Calculated properties

According to HSE06, interstitial Au in ZnTe (F-43m) has an Au–Zn nearest-neighbour bond length for charge +1 of 2.60 Å, an Au–Zn nearest-neighbour bond length for charge 0 of 2.66 Å and an Au–Zn nearest-neighbour bond length for charge -1 of 2.56 Å.